DFT results

formula; case; theory; ground-state Bader charge of Mo [e]; Bader charge on Mo in the core-hole state, including the charge of the hole [e]
Mo(110) slab with a p(2×1) array of O adatoms in threefold-coordinated hollows (½ monolayer); "surface Mo atom (bonded to O and 10 Mo, and to 2 N of the adsorbate; 1.1 Å below the adsorbate-free surface's top heavy atom) beside intact adsorbed benzotriazole, adsorption density 0.89 nm⁻²"; r2SCAN on r2SCAN+rVV10 geometries; 0.54; 0.10